Computed values

Calculations on a 2D sheet of GaTe with PBE0@PBE yield a calculated E_g^dir of 2.749 eV.
Calculations on trigonal KAuSeO6 [P312] with DFT (PBE) (remark: doubtful) yield a m_h* (harmonic average over directions) of 3.534 m0.
With DFT (PBE), we obtain for rhombohedral TiWCN [R3m] a N(E) within ~0.2 eV of E_F of 0.338 states/eV per atom and an average Fermi velocity of 6.117 10⁵ m/s.
With MEAM (force field), we obtain for tetragonal NiAl7 [I4/mmm] (+3.6% biaxial strain in (001), no Poisson relaxation) (remark: without LO-TO splitting) an ω_max(Γ) of 350 cm⁻¹.
Calculations on KCaZrBiO6 [F-43m] (on the lattice of KCaZrNbO6) with DFT (PBEsol) yield a conduction-band effective mass of 0.35 m0.
With DFT-LDA, we obtain for hexagonal Mg6AlSn [P-6m2] (+2.25% biaxial strain in (11-20), no Poisson relaxation) a N(E) within ~0.2 eV of E_F of 0.374 states/eV per atom.
With PBE+D3(BJ), we obtain for tetragonal WS3 [P4/nmm] an a of 6.310 Å, a c of 5.696 Å, a mass per unit volume of 4.101 g/cm3, a mean nearest-neighbour distance of 2.217 Å and a smallest separation between any tungsten atom and another atom of 2.124 Å.
As measured, unstrained LaLuO3 (perovskite, Pnma) has an optical gap of 5.6 eV. With PBE+D3(BJ), we obtain for trigonal LaLuO3 [P3m1] (biaxially strained by -0.75% in the (0001) plane) a calculated band gap of 4.11 eV.